| Formula | System | Method | Remark | Result |
|---|---|---|---|---|
| monoclinic P21/c Hf0.5Zr0.5O2 co-doped with Mg (6.25%) and Ta (12.5%) on the cation sublattice | zero stress, one Hf13Zr13Ta4Mg2O64 special quasirandom structure (SQS) | HSE06 on r²SCAN+rVV10 geometries | not checked against measurements | theoretical band gap (counting any defect levels) 5.11 eV |
| wurtzite-structure ZnO with 25% of its cation sites occupied by Ca | (0001) film, +3% biaxial strain, one Zn36Ca12O48 SQS | HSE06 on r²SCAN+rVV10 geometries | this method missed its lab check | theoretical band gap (counting any defect levels) 3.09 eV |
| Tb-doped orthorhombic Pbcn HfO2 with 6.25% of cation sites doped and charge-compensating O vacancies on 1.56% of O sites | zero stress, one Hf30Tb2O63 special quasirandom structure (SQS) | HSE06 on r²SCAN+rVV10 geometries | not checked against measurements; 4f levels left out | theoretical band gap (counting any defect levels) 4.99 eV |
| In-La codoped zincblende AlN with 16.7% and 16.7% of the cations replaced, respectively | zero stress, one Al32In8La8N48 special quasirandom structure (SQS) | HSE06 on r²SCAN+rVV10 geometries | this method missed its lab check | theoretical band gap (counting any defect levels) 2.84 eV |
| a bilayer of GaSe-type GaInS2 (S-Ga-In-S from the bottom) in AbbA BccB stacking | sites lettered from the bottom, anions in capitals | rev-vdW-DF2 with spin-orbit coupling | not checked against measurements | theoretical band gap 1.32 eV |
| TiO2 (anatase, 16 f.u.) with Ti partially replaced by 1 Ga and 1 V | lowest-energy configuration found, zero stress, space group P1 | DD-PBE0 on r²SCAN+rVV10 geometries | not checked against measurements | theoretical band gap 3.29 eV |
| bilayer of α-In2Se3-type In2Te3 (fourfold side down) on α-In2Se3-type In2Te3 (fourfold side up) in AcBbA BaAcB stacking | stacking listed bottom to top, anions in uppercase | rev-vdW-DF2 with spin-orbit coupling | not checked against measurements | theoretical band gap 0.28 eV |
| planar-constrained layered hexagonal phase of Al0.75Sc0.25N with 2.08% of the cations replaced by Be and 2.08% of the anions by O | zero stress, one Al35Sc12BeN47O special quasirandom structure (SQS) | HSE06 on r²SCAN+rVV10 geometries | this method missed its lab check | theoretical band gap (counting any defect levels) 3.11 eV |